DFT results

When antimony incorporated on the gold sublattice in Hf2AuN (P6_3/mmc, no. 194) (substitution level 1/8) is calculated with AM05, the N(E) within ~0.4 eV of E_F is 0.449 states/eV per atom.
We ran PET-OMat-S (machine-learned potential) on the Y3Zn2Si4(001) surface (C2/m, no. 12) (thickness t = 15.7 Å) and found that its surface energy γ is 1.01 J/m².
We ran optPBE-vdW on a neutral barium vacancy (site 1 of 4) in Ba8SrPt4 (P-1, no. 2) (26-site supercell) and found that its N(E) within ~0.4 eV of E_F is 0.732 states/eV per atom.
We ran r²SCAN on ZrCo3B2 (P6/mmm, no. 191) and found that its N(E) within ~0.4 eV of E_F is 0.485 states/eV per atom.